{"compound": "reaction cyclo[CH(SiCl)CHCHCHCH]* → cyclo[CH(Si)CHCHCHCH]* + Cl* on Mo/Si-terminated tetragonal MoSi2(110)", "method": "harmonic transition-state theory on r2SCAN+rVV10//rev-vdW-DF2", "remark": "the same calculation in rev-vdW-DF2 missed its lab check on barriers; the saddle is mainly another motion than the bond's breaking", "log10 of the forward rate constant in s⁻¹ (200 °C)": 5.5, "log10 of the forward rate constant in s⁻¹ (300 °C)": 6.9, "log10 of the forward rate constant in s⁻¹ (400 °C)": 8.0, "log10 of the backward rate constant in s⁻¹ (300 °C, per site at unit coverages)": 7.7}
{"compound": "splitting of CHOH* into co-products CH* and OH* on the (110) face of molybdenum", "method": "harmonic transition-state theory on optB88-vdW//rev-vdW-DF2", "remark": "the same calculation in rev-vdW-DF2 missed its lab check on barriers", "log10 of the forward rate constant in s⁻¹ (200 °C)": 11.9, "log10 of the forward rate constant in s⁻¹ (300 °C)": 12.2, "log10 of the forward rate constant in s⁻¹ (400 °C)": 12.4, "log10 of the backward rate constant in s⁻¹ (300 °C, per site at unit coverages)": -8.0}
{"compound": "the reaction COOH* → CO* + OH* on Ni-terminated δ-Ni2Si(100) (axes b < a < c)", "method": "harmonic transition-state theory on RPBE//rev-vdW-DF2", "log10 of the forward rate constant in s⁻¹ (200 °C)": 11.9, "log10 of the forward rate constant in s⁻¹ (300 °C)": 12.3, "log10 of the forward rate constant in s⁻¹ (400 °C)": 12.6, "log10 of the backward rate constant in s⁻¹ (300 °C, per site at unit coverages)": 2.0}
{"compound": "the reaction Ru(CH2CHCHCH2)(PhEt)* + O* → Ru(PhEt)* + CH2CHCHCH2O* on Ru(0001)", "system": "PhEt: ethylbenzene", "method": "harmonic transition-state theory on RPBE//rev-vdW-DF2", "remark": "only an estimate, as no saddle converged", "log10 of the forward rate constant in s⁻¹ (200 °C, per site at unit coverages)": -9.1, "log10 of the forward rate constant in s⁻¹ (300 °C, per site at unit coverages)": -5.2, "log10 of the forward rate constant in s⁻¹ (400 °C, per site at unit coverages)": -2.5, "log10 of the backward rate constant in s⁻¹ (300 °C, per site at unit coverages)": -8.9}
{"compound": "the reaction RhCp(CO)* → Rh(CO)* + (Cp)* on Rh(211)", "method": "harmonic transition-state theory on rev-vdW-DF2", "remark": "this method missed its lab check on barriers; the saddle has no imaginary mode on a rigid slab", "log10 of the forward rate constant in s⁻¹ (200 °C)": 9.8, "log10 of the forward rate constant in s⁻¹ (300 °C)": 10.3, "log10 of the forward rate constant in s⁻¹ (400 °C)": 10.7, "log10 of the backward rate constant in s⁻¹ (300 °C, per site at unit coverages)": 10.1}
{"compound": "surface dissociation step SiH₃F* + * → SiH₂F* + H* on Ni/Si-terminated NiSi(111)", "method": "harmonic transition-state theory on rev-vdW-DF2", "remark": "this method missed its lab check on barriers; no saddle was found on the path", "log10 of the forward rate constant in s⁻¹ (200 °C)": 11.0, "log10 of the forward rate constant in s⁻¹ (300 °C)": 11.3, "log10 of the forward rate constant in s⁻¹ (400 °C)": 11.5, "log10 of the backward rate constant in s⁻¹ (300 °C, per site at unit coverages)": 2.0, "log10 of the reaction probability per collision from the gas (300 °C)": -1.2}
{"compound": "reaction Co(acac)* + H* → Co* + Hacac* on Al/Co-terminated CoAl(110)", "system": "Hacac: acetylacetone (enol), acac: acetylacetonate", "method": "harmonic transition-state theory on RPBE//rev-vdW-DF2", "remark": "the program warned about an electronic state; may include the slab's own magnetism; only an estimate, as no saddle converged", "log10 of the forward rate constant in s⁻¹ (200 °C, per site at unit coverages)": -4.5, "log10 of the forward rate constant in s⁻¹ (300 °C, per site at unit coverages)": -1.2, "log10 of the forward rate constant in s⁻¹ (400 °C, per site at unit coverages)": 1.2}
{"compound": "surface dissociation step CH₃C(CH₂)CH₃* + * → CH₃C(CH₂)CH₂* + H* on Al/Sc-terminated Al₃Sc(111)", "method": "harmonic transition-state theory on optB88-vdW//rev-vdW-DF2", "remark": "the same calculation in rev-vdW-DF2 missed its lab check on barriers", "log10 of the forward rate constant in s⁻¹ (200 °C)": 7.1, "log10 of the forward rate constant in s⁻¹ (300 °C)": 7.9, "log10 of the forward rate constant in s⁻¹ (400 °C)": 8.4, "log10 of the backward rate constant in s⁻¹ (300 °C, per site at unit coverages)": 6.4, "log10 of the reaction probability per collision from the gas (300 °C)": -2.5}
{"compound": "*OCHC(O)O + *O → *OC(O)CO + *OH on Cu(111)", "method": "harmonic transition-state theory on optB88-vdW//rev-vdW-DF2", "remark": "the same calculation in rev-vdW-DF2 missed its lab check on barriers", "log10 of the forward rate constant in s⁻¹ (200 °C, per site at unit coverages)": 6.4, "log10 of the forward rate constant in s⁻¹ (300 °C, per site at unit coverages)": 7.6, "log10 of the forward rate constant in s⁻¹ (400 °C, per site at unit coverages)": 8.3, "log10 of the backward rate constant in s⁻¹ (300 °C, per site at unit coverages)": 8.4}
{"compound": "dissociation of adsorbed CH₂ into CH* and H* on Si-terminated NiSi₂(111)", "method": "harmonic transition-state theory on rev-vdW-DF2", "remark": "this method missed its lab check on barriers", "log10 of the forward rate constant in s⁻¹ (200 °C)": -1.7, "log10 of the forward rate constant in s⁻¹ (300 °C)": 0.9, "log10 of the forward rate constant in s⁻¹ (400 °C)": 2.7, "log10 of the backward rate constant in s⁻¹ (300 °C, per site at unit coverages)": 4.8}
{"compound": "the reaction star-C4* → CCC* + C* on Si-terminated CoSi2(111)", "system": "star-C4: three bare carbon atoms around a fourth", "method": "harmonic transition-state theory on r2SCAN+rVV10//rev-vdW-DF2", "remark": "the same calculation in rev-vdW-DF2 missed its lab check on barriers; the surface itself rearranges", "log10 of the forward rate constant in s⁻¹ (200 °C)": -1.0, "log10 of the forward rate constant in s⁻¹ (300 °C)": 1.5, "log10 of the forward rate constant in s⁻¹ (400 °C)": 3.3}
{"compound": "surface reaction SiHCH₃* → SiCH₃* + H* on the Si-terminated IrSi(011) surface (axes b < a < c)", "method": "harmonic transition-state theory on rev-vdW-DF2", "remark": "this method missed its lab check on barriers; the saddle has no imaginary mode on a rigid slab", "log10 of the forward rate constant in s⁻¹ (200 °C)": 8.2, "log10 of the forward rate constant in s⁻¹ (300 °C)": 8.9, "log10 of the forward rate constant in s⁻¹ (400 °C)": 9.5, "log10 of the backward rate constant in s⁻¹ (300 °C, per site at unit coverages)": 8.3}
{"compound": "reaction Ir(cyclo[CCH2CH2CHCHCH2CH2CH])(MeCp)* → Ir(MeCp)* + cyclo[CCH2CH2CHCHCH2CH2CH]* on Ir(111)", "method": "harmonic transition-state theory on r2SCAN+rVV10//rev-vdW-DF2", "remark": "the same calculation in rev-vdW-DF2 missed its lab check on barriers; only an estimate, as no saddle converged", "log10 of the forward rate constant in s⁻¹ (200 °C)": -5.1, "log10 of the forward rate constant in s⁻¹ (300 °C)": -1.7, "log10 of the forward rate constant in s⁻¹ (400 °C)": 0.6, "log10 of the backward rate constant in s⁻¹ (300 °C, per site at unit coverages)": -3.2}
{"compound": "the reaction CNH* → CN* + H* on Ru/Si-terminated CsCl-type RuSi(110)", "method": "harmonic transition-state theory on optB88-vdW//rev-vdW-DF2", "remark": "the same calculation in rev-vdW-DF2 missed its lab check on barriers", "log10 of the forward rate constant in s⁻¹ (200 °C)": 0.8, "log10 of the forward rate constant in s⁻¹ (300 °C)": 2.8, "log10 of the forward rate constant in s⁻¹ (400 °C)": 4.2, "log10 of the backward rate constant in s⁻¹ (300 °C, per site at unit coverages)": 6.2}
{"compound": "surface decomposition of Al(C₂H₅)Cl₂* to Al(C₂H₅)Cl* + Cl* on the Al termination of θ-CuAl₂(001)", "method": "harmonic transition-state theory on optB88-vdW//rev-vdW-DF2", "remark": "the same calculation in rev-vdW-DF2 missed its lab check on barriers", "log10 of the forward rate constant in s⁻¹ (200 °C)": 10.3, "log10 of the forward rate constant in s⁻¹ (300 °C)": 10.7, "log10 of the forward rate constant in s⁻¹ (400 °C)": 11.1, "log10 of the backward rate constant in s⁻¹ (300 °C, per site at unit coverages)": 10.6, "log10 of the reaction probability per collision from the gas (300 °C)": 0.0}
{"compound": "iodine transfer from adsorbed SiIN(CH₃)₂ to the Si-terminated HfSi(210) surface (b < c < a setting) to form adsorbed SiN(CH₃)₂", "method": "harmonic transition-state theory on optB88-vdW//rev-vdW-DF2", "remark": "the same calculation in rev-vdW-DF2 missed its lab check on barriers; no saddle was found on the path", "log10 of the forward rate constant in s⁻¹ (200 °C)": 11.5, "log10 of the forward rate constant in s⁻¹ (300 °C)": 11.8, "log10 of the forward rate constant in s⁻¹ (400 °C)": 12.1, "log10 of the backward rate constant in s⁻¹ (300 °C, per site at unit coverages)": 9.9}
{"compound": "reaction Ta((CH3)3CN)(NH3)* → Ta((CH3)3CN)(NH2)* + H* on N-terminated ε-TaN(10-11)", "method": "harmonic transition-state theory on r2SCAN+rVV10//rev-vdW-DF2", "remark": "the same calculation in rev-vdW-DF2 missed its lab check on barriers", "log10 of the forward rate constant in s⁻¹ (200 °C)": 7.3, "log10 of the forward rate constant in s⁻¹ (300 °C)": 8.3, "log10 of the forward rate constant in s⁻¹ (400 °C)": 8.9, "log10 of the backward rate constant in s⁻¹ (300 °C, per site at unit coverages)": -7.3}
{"compound": "decomposition of surface-bound CCHCHCHO to surface-bound CCHCHCO and hydrogen adatom on W(110)", "method": "harmonic transition-state theory on optB88-vdW//rev-vdW-DF2", "remark": "the same calculation in rev-vdW-DF2 missed its lab check on barriers", "log10 of the forward rate constant in s⁻¹ (200 °C)": 9.6, "log10 of the forward rate constant in s⁻¹ (300 °C)": 10.2, "log10 of the forward rate constant in s⁻¹ (400 °C)": 10.6, "log10 of the backward rate constant in s⁻¹ (300 °C, per site at unit coverages)": 4.2}
{"compound": "reaction TiCpCl2* + AlH3Cl* → TiHCpCl2* + AlH2Cl* on Al-terminated Al3Ti(110)", "method": "harmonic transition-state theory on rev-vdW-DF2", "remark": "this method missed its lab check on barriers; only an estimate, as no saddle converged", "log10 of the forward rate constant in s⁻¹ (200 °C, per site at unit coverages)": 10.1, "log10 of the forward rate constant in s⁻¹ (300 °C, per site at unit coverages)": 10.7, "log10 of the forward rate constant in s⁻¹ (400 °C, per site at unit coverages)": 11.0, "log10 of the backward rate constant in s⁻¹ (300 °C, per site at unit coverages)": 9.0}
{"compound": "MoO₂(NH₃)Br* → MoO₂(HBr)(NH₂)* on the Mo/N-terminated β-Mo₂N(001) surface", "method": "harmonic transition-state theory on RPBE//rev-vdW-DF2", "remark": "only an estimate, as no saddle converged", "log10 of the forward rate constant in s⁻¹ (200 °C)": -25.4, "log10 of the forward rate constant in s⁻¹ (300 °C)": -18.5, "log10 of the forward rate constant in s⁻¹ (400 °C)": -13.6, "log10 of the backward rate constant in s⁻¹ (300 °C)": -6.9}
{"compound": "the reaction CHCHCHC* → CCHCHC* + H* on Ni(111)", "method": "harmonic transition-state theory on RPBE//rev-vdW-DF2", "log10 of the forward rate constant in s⁻¹ (200 °C)": 8.2, "log10 of the forward rate constant in s⁻¹ (300 °C)": 9.1, "log10 of the forward rate constant in s⁻¹ (400 °C)": 9.7, "log10 of the backward rate constant in s⁻¹ (300 °C, per site at unit coverages)": 8.1}
{"compound": "H₂* dissociation into 2 H* on the N/Ti-terminated TiN(100) surface", "method": "harmonic transition-state theory on optB88-vdW//rev-vdW-DF2", "remark": "the same calculation in rev-vdW-DF2 missed its lab check on barriers", "log10 of the forward rate constant in s⁻¹ (200 °C)": 2.1, "log10 of the forward rate constant in s⁻¹ (300 °C)": 3.7, "log10 of the forward rate constant in s⁻¹ (400 °C)": 4.8, "log10 of the backward rate constant in s⁻¹ (300 °C, per site at unit coverages)": 8.5, "log10 of the reaction probability per collision from the gas (300 °C)": -9.4}